{"formula": "BaMgCu2Si2", "sg": "P-3m1", "xc": "r2SCAN", "plasma energy ħω_p [eV]": 4.50, "√⟨v_F²⟩ [×10⁵ m/s]": 5.49, "bulk resistivity × electron mean free path [×10⁻¹⁶ Ω m²]": 14.4, "minimum plasma frequency [eV]": 3.64, "largest intraband plasma frequency [eV]": 4.87, "product of resistivity and electron mean free path along the most favourable axis [×10⁻¹⁶ Ω m²]": 12.6}
{"formula": "hexagonal CuYbGe", "sg": "P6_3/mmc, #194", "xc": "r2SCAN", "net magnetic moment μ [Bohr magnetons per atom]": 0.00}
{"formula": "monoclinic FeNiBaF7", "sg": "Cc, #9", "xc": "r2SCAN+U", "electric field gradient V_zz at Ba [×10²¹ V/m²]": -6.95, "Ba-site field-gradient asymmetry parameter": 0.63, "Ba quadrupolar coupling magnitude [MHz]": 39.7, "highest ν_NQR(Ba) [MHz]": 21.1, "electric field gradient V_zz at Ni [×10²¹ V/m²]": -2.26, "Ni-site field-gradient asymmetry parameter": 0.14}
{"formula": "orthorhombic TbSmS3", "sg": "Pnma, #62", "xc": "r2SCAN", "atomic volume [A^3/atom]": 22.4}
{"formula": "hexagonal In5IrLa3", "sg": "P-62m, #189", "xc": "r2SCAN", "atomic volume [A^3/atom]": 26.8}
{"formula": "Ir4Zn5Ga", "sg": "C2/m", "xc": "r2SCAN", "ħω_p (intraband, unscreened) [eV]": 4.53, "minimum unscreened plasma energy over polarizations [eV]": 4.20, "lowest plasmon frequency [eV]": 19.66, "−Re(ε)/Im(ε) at a wavelength of 633 nm": 0.25, "total solar absorptance of an opaque surface [%]": 39, "daylight transmittance of a 10 nm film [%]": 24}
{"formula": "NiAlCr4S8", "sg": "F-43m", "xc": "r2SCAN shifted to the HSE06 gap", "refractive index n (λ → ∞)": 2.99, "electronic part of the relative permittivity (ε_el)": 8.96, "589 nm refractive index": 3.65, "direct absorption onset at α = 1 μm⁻¹ [eV]": 1.89, "calculated onset–gap separation (E_onset − E_gap) [eV]": 0.13, "direct absorption onset at α = 10 μm⁻¹ [eV]": 2.32}
{"formula": "rhombohedral Ni9Y2Sr", "sg": "R-3m, #166", "xc": "r2SCAN", "resistivity × MFP, worst axis [×10⁻¹⁶ Ω m²]": 20.3, "transport spin polarisation [%]": -2}
{"formula": "triclinic U3NiO10", "sg": "P-1, #2", "xc": "r2SCAN+U", "number of 2p electrons per oxygen atom in filled states": 4.5, "occupied O 2p band centre relative to the VBM [eV]": -2.62}
{"formula": "orthorhombic ReCa2RbN4", "sg": "Pmn2_1, #31", "xc": "r2SCAN", "electron DOS mass m_de [m_0]": 3.6, "effective conduction band density of states (300 K) [cm^-3]": 1.7e+20, "energy distance from the lowest conduction band to the next [eV]": 0.00, "m_h* [m_0]": 6.2, "m_h* (DOS) [m_0]": 10, "VB effective density of states at 300 K [cm^-3]": 8.5e+20}
{"formula": "rhombohedral Al7Ag2CaSr2", "sg": "R-3m, #166", "xc": "r2SCAN", "heat of formation [eV atom⁻¹]": -0.28}
{"formula": "orthorhombic InAuPd14", "sg": "Amm2, #38", "xc": "r2SCAN", "mean Bader basin volume V_Bader of Pd [Å3]": 15.3, "mean Bader basin volume V_Bader of Au [Å3]": 17.4, "mean Bader basin volume V_Bader of In [Å3]": 13.9}